First-principles data

r²SCAN gives In₃As₂Sb (No. 157) a density of 5.560 g/cm³, a mean distance to the nearest neighbour of 2.674 Å, a lattice constant a of 7.647 Å, a lattice constant c of 7.267 Å and a mean distance from the In site to its 4 nearest neighbours of 2.713 Å.